Calculated properties

Compound, Space group, Case, Functional, Remark, Result
diamond cubic Si, "Fd-3m, cubic", "hafnium interstitial defect, total magnetization (μB): 3 for q = +1, 2 for q = 0", HISS, "the spin is unsure; from an extrapolated curve; such barriers missed their lab check, and real ones can be far lower", "classical e⁻ capture barrier (CCD curve crossing, q_initial = +1) 0.18 eV"
α-GaN, -, "molybdenum on the gallium site, total magnetization (μB): 1 for q = +2, 2 for q = +1", HSE06, "from an extrapolated curve; such barriers missed their lab check, and real ones can be far lower", classical barrier for hole capture at charge state +1 (configuration-coordinate diagram) 0.16 eV
monoclinic HfO₂, "P2₁/c, monoclinic", "cadmium on the hafnium site, total magnetization (μB): 1 for q = -1, 0 for q = -2", HISS, "one charge is never the lowest (negative U); the host also self-traps holes; from an extrapolated curve; such barriers missed their lab check, and real ones can be far lower", classical barrier for hole capture at charge state -2 (configuration-coordinate diagram) 0.05 eV
GaInO₄Zn, "P2/m, monoclinic", "interstitial oxygen, cation-ordered structure, total magnetic moment 1 μB for q = +1 and 0 μB for q = 0", HISS, "such barriers missed their lab check, and real ones can be far lower", "classical e⁻ capture barrier (CCD curve crossing, q_initial = +1) 0.20 eV; Marcus barrier for conduction-band electron capture by the +1 charge state 0.27 eV; classical barrier for hole capture at charge state 0 (configuration-coordinate diagram) 0.01 eV; Marcus barrier for hole capture in charge state 0 0.02 eV"